Ru(0001) covered by a quarter monolayer of hcp-hollow O in a (2×2) structure, band of the antisymmetric deformation of CH3 bonded to Si (mixed with the antisymmetric deformation of CH3 bonded to N; umbrella of CH3 bonded to N; 7 modes per cell) at the reacting site after the step SiMe3(NMe2) → SiMe3* + NMe2*, computational cell 1.0 nm² in area by r2SCAN+rVV10 (remark: such values missed their lab check in r2SCAN+rVV10; the product may have lower forms) → harmonic vibrational frequency (intensity-weighted average) 1441 1/cm, harmonic frequency with H replaced by D 1039 1/cm